zinc-blende CoO [F-43m, #216], neutral O vacancy defect (v(O)), in the oxygen-rich limit
functional: DFT (r2SCAN)
defect formation energy: 3.98 eV

Bi2MgMnO6 [R3, #146], neutral O vacancy defect (v(O)), in the oxygen-rich limit
functional: r2SCAN+U
defect formation energy: 2.99 eV

Li3Pt [Fm-3m, #225], neutral Pt vacancy defect (v(Pt)), in the platinum-rich limit
functional: DFT (r2SCAN)
defect formation energy: 1.54 eV

Na3SmBr6 [R3, #146], neutral Sm vacancy defect (v(Sm)), in the samarium-rich limit
functional: r2SCAN+rVV10
defect formation energy: 10.65 eV

ScHfRh2 [Fm-3m, #225], neutral Hf vacancy defect (v(Hf)), in the hafnium-rich limit
functional: DFT (r2SCAN)
defect formation energy: 1.82 eV

MnCoAl5 [P4/mmm, #123], neutral Mn vacancy defect (v(Mn)), in the manganese-rich limit
functional: DFT (r2SCAN)
defect formation energy: 0.88 eV

Y3InN2 [P63/mmc], neutral N vacancy, N-rich
functional: DFT (r2SCAN)
defect formation energy: 4.60 eV

Hg2NiTeO6 [R-3, #148], neutral O vacancy defect (v(O)), in the oxygen-rich limit
functional: DFT (r2SCAN)
defect formation energy: 2.45 eV

Cu2CdSiTe2S2 [C2, #5], neutral S vacancy defect (v(S)), in the sulfur-rich limit
functional: r2SCAN+rVV10
defect formation energy: 2.72 eV

Y5ThN6 [C2/m], neutral N vacancy, N-rich
functional: DFT (r2SCAN)
defect formation energy: 4.31 eV

Mg3MnTe4 [P-4m2, #115], neutral Te vacancy defect (v(Te)), in the tellurium-rich limit
functional: r2SCAN+rVV10
defect formation energy: 3.90 eV

AgCdGaTe3 [C2221], neutral Ag vacancy, Ag-rich
functional: r2SCAN+rVV10
defect formation energy: 0.54 eV

LaAu3Zn2 [P6/mmm], neutral Zn vacancy, Zn-rich
functional: DFT (r2SCAN)
defect formation energy: 0.70 eV

K2GeSe4 [P21/c], neutral Se vacancy, Se-rich
functional: r2SCAN+rVV10
defect formation energy: 0.51 eV

Cs2SiSe4 [C2/m], neutral Se vacancy, Se-rich
functional: r2SCAN+rVV10
defect formation energy: 0.40 eV

Hg4TeS3 [Pmn21, #31], neutral S vacancy defect (v(S)), in the sulfur-rich limit
functional: DFT (r2SCAN)
defect formation energy: 1.07 eV